First-principles data

| Compound | Method | Remark | Thermochemical threshold energy at 0 K [eV] |
|---|---|---|---|
| dissociative attachment of a free electron to RuF₃Cl (gas phase, products RuF₂Cl⁻ and F) | r²SCAN-D4//ωB97X-D3(BJ) | not checked against measurements; a ground state's spin is unsure | 0.82 |